| crystal | symmetry | system | theory | ionization energy [eV] |
|---|---|---|---|---|
| (221) Li6SbH2I surface | Fm-3m | - | r2SCAN+rVV10 | 3.9 |
| magnesium tetraborate (MgB4O7) | P6_122 | (0001) surface | r2SCAN+rVV10 | 8.1 |